Crystal & System & Functional & Remark & Result \\
\hline
amorphous In-Ga-Zn oxide (In:Ga:Zn = 2:3:1) & Ga atom (bonded to 4 O at 1.80 to 1.98 Å), defect-free, quenched sample 6 & DFT-r2SCAN & such values missed their lab check; a learned potential made the glass & ⁷¹Ga quadrupole coupling constant (C_Q) 24.8 MHz; electric field gradient asymmetry parameter 0.68 \\
a-In–Ga–Zn–O with cation ratio In:Ga:Zn = 1:3:6 & Ga atom (bonded to 4 O at 1.83 to 1.89 Å) (the 2nd highest in coupling of 3 such), quenched sample no. 5, free of defects & HSE06 on r2SCAN geometries & such values missed their lab check; a learned potential made the glass & ⁷¹Ga quadrupole coupling constant (C_Q) 12.3 MHz \\
amorphous Ga2O3 (a-Ga2O3) & Ga atom (bonded to 4 O; to 5 O without the defect; 2.88 Å from the defect) at an O vacancy holding two H (charge +2; as one H on metal and a hydroxyl; the missing O was bonded to 3 Ga; nearest metals Ga at 1.7 Å, Ga at 2.1 Å, Ga at 2.9 Å, Ga at 3.3 Å and Ga at 3.4 Å) & DFT-r2SCAN & such values missed their lab check; a learned potential made the glass; the sign means little, as η is near 1 & ⁷¹Ga quadrupole coupling constant (C_Q) 28.1 MHz; electric field gradient asymmetry parameter 0.93 \\
non-crystalline In-Ga oxide of metal composition In:Ga = 3:1 & Ga atom (bonded to 4 O; 3.74 Å from the defect) at interstitial H (charge -1; as a hydroxyl; nearest metals In at 2.5 Å, In at 2.5 Å, In at 2.6 Å, In at 2.8 Å and In at 3.2 Å) & HSE06 on r2SCAN geometries & such values missed their lab check; a learned potential made the glass; metals trap two of the electrons, and in HSE06 such forms are almost never as stable as charge +1; includes a lasting rearrangement of the glass & ⁷¹Ga quadrupole coupling constant (C_Q) -17.9 MHz \\
amorphous Ga-Zn oxide (Ga:Zn = 2:1) & Ga atom (with a share of the trapped electrons; neighbours O at 1.89, 1.94 and 1.99 Å; nearest metal Ga at 2.44 Å; 3.18 Å from the defect) at interstitial H (charge -1; as a hydroxyl; nearest metals Ga at 2.4 Å, Zn at 2.5 Å, Zn at 2.7 Å, Ga at 3.2 Å and Ga at 3.2 Å) & LAK on r2SCAN geometries & such values missed their lab check; a learned potential made the glass; metals trap two of the electrons & ⁷¹Ga quadrupole coupling constant (C_Q) -28.4 MHz; electric field gradient asymmetry parameter 0.80 \\
non-crystalline Ga-Zn oxide of metal composition Ga:Zn = 5:1 & Ga atom (neighbours O at 1.79, 1.83 and 1.83 Å; H at 1.59 Å; nearest metal Ga at 3.08 Å; 1.59 Å from the defect) at an O vacancy with two H 2.7 and 4.2 Å away (charge +2; as one H on metal and a hydroxyl; the missing O was bonded to 3 Ga; the metals nearest to the vacant site are Ga at 2.0 Å, Ga at 2.1 Å, Ga at 2.4 Å, Ga at 2.8 Å and Ga at 3.4 Å) & DFT-r2SCAN & such values missed their lab check; a learned potential made the glass & ⁷¹Ga quadrupole coupling constant (C_Q) 13.5 MHz; electric field gradient asymmetry parameter 0.49 \\
non-crystalline In-Ga oxide of metal composition In:Ga = 1:5 & Ga atom (bonded to 5 O; 3.76 Å from the defect) at interstitial H (charge -1; as H on metal; nearest metals Ga at 1.6 Å, Ga at 2.1 Å, In at 2.9 Å, Ga at 3.0 Å and Ga at 3.0 Å) & HSE06 on r2SCAN geometries & such values missed their lab check; a learned potential made the glass; usually not the lowest form at this charge & ⁷¹Ga quadrupole coupling constant (C_Q) 21.4 MHz \\
amorphous In-Ga-Zn oxide (In:Ga:Zn = 1:4:1) & Ga atom (bonded to 4 O; 3.61 Å from the defect) at an O vacancy (charge +2; the missing O was bonded to 1 In and 2 Ga; nearest metals Ga at 2.1 Å, In at 2.1 Å, Ga at 2.6 Å, Ga at 3.0 Å and In at 3.5 Å) & LAK on r2SCAN geometries & such values missed their lab check; a learned potential made the glass & ⁷¹Ga quadrupole coupling constant (C_Q) 17.3 MHz \\
amorphous Ga-Zn oxide (Ga:Zn = 1:1) & Ga atom (bonded to 4 O; 3.24 Å from the defect) at an O vacancy (charge +2; the missing O was bonded to 1 Ga and 3 Zn; nearest metals Ga at 2.1 Å, Zn at 2.7 Å, Zn at 2.8 Å, Zn at 2.9 Å and Ga at 3.2 Å) & DFT-r2SCAN & such values missed their lab check; a learned potential made the glass; includes a lasting rearrangement of the glass & ⁷¹Ga quadrupole coupling constant (C_Q) -8.1 MHz; electric field gradient asymmetry parameter 0.87 \\
non-crystalline InGaZnO4 formed by cooling at 3 kelvin per picosecond & Ga atom (bonded to 4 O at 1.81 to 1.93 Å), quenched sample no. 6, free of defects & DFT-r2SCAN & such values missed their lab check; a learned potential made the glass & ⁷¹Ga quadrupole coupling constant (C_Q) -22.6 MHz; electric field gradient asymmetry parameter 0.76 \\
non-crystalline In-Ga oxide of metal composition In:Ga = 1:1 & Ga atom (bonded to 5 O; 3.43 Å from the defect) at an O vacancy holding one H (charge +1; as H on metal; the missing O was bonded to 2 In and 2 Ga; nearest metals Ga at 2.1 Å, In at 2.2 Å, Ga at 2.4 Å, In at 2.9 Å and In at 3.4 Å) & HSE06 on r2SCAN geometries & such values missed their lab check; a learned potential made the glass; the structure isn't a minimum in HSE06 & ⁷¹Ga quadrupole coupling constant (C_Q) 7.6 MHz \\
non-crystalline In-Ga oxide of metal composition In:Ga = 1:2 & Ga atom (bonded to 4 O; 3.13 Å from the defect) at an O vacancy (charge 0; the missing O was bonded to 3 Ga; nearest metals Ga at 1.6 Å, Ga at 1.7 Å, Ga at 2.3 Å, Ga at 2.9 Å and Ga at 3.1 Å) & DFT-r2SCAN & such values missed their lab check; a learned potential made the glass & ⁷¹Ga quadrupole coupling constant (C_Q) 20.0 MHz; electric field gradient asymmetry parameter 0.89 \\